crystal  space group  method  remark  result
orthorhombic Fe4Zn  Fmmm  DFT (r2SCAN)  -  E_f 0.0 eV per atom
orthorhombic CsNa3P4O12·4H2O (100) surface  Imm2  r2SCAN+rVV10  -  E_surf 0.4 J/m2
monoclinic GeMoO2  P2/c  r2SCAN+U  -  maximum local magnetic moment 1.68 μ_B; magnetization 0.00 T; magnitude of the spin polarization at the Fermi level 0.00 %; min(E_non-FM) − EFM -146 meV per magnetic atom
orthorhombic MnFeB3 (170) surface  Cmcm  DFT (r2SCAN)  -  work function φ 4.8 eV
ZnBeGe2N4  Pc  DFT (r2SCAN)  -  ε_elec from r2SCAN 5.22
monoclinic K2Ti2O5  C2/m  DFT (r2SCAN)  -  volume 16 Å^3/atom
cubic Ga8Bi7Sb  F-43m  r2SCAN+rVV10  -  density ρ 7.15 g/cc; formation energy ΔEcp relative to the most competing phases 7 meV atom⁻¹; E_coh per atom 2.82 eV per atom; Fermi-level density of states 0.03 per eV per atom
hexagonal SmFe2H6  P6/mmm  DFT (r2SCAN)  4f moments left out  maximum local magnetic moment 2.04 μ_B; magnetization 0.00 T; magnitude of the spin polarization at the Fermi level 0.00 %; min(E_non-FM) − EFM -33 meV per magnetic atom